## CH2CCHCCH on Al-terminated NiAl(100)
rev-vdW-DF2 results
remark: this method missed its lab check
adsorbate binding energy (negative = attractive): -4.55 eV
formation energy relative to CH4(g) and H2(g): 4.82 eV

## Ir(C2H4)2(acac)* on Ir(211) with 2.2 pre-adsorbed Si* per nm², 1.82 nm² cell, acac: acetylacetonate
RPBE//rev-vdW-DF2 results
remark: the same calculation in rev-vdW-DF2 missed its lab check on clean surfaces; an adsorbed state may be short-lived
adsorbate binding energy (negative = attractive): -0.85 eV

## MeOH adsorbed on bare Ru(10-10), coverage 1.09 per nm², intact
RPBE results
remark: the same calculation in r2SCAN+rVV10 missed its lab check
electronic adsorption energy ΔE_ads, exothermic negative: -0.35 eV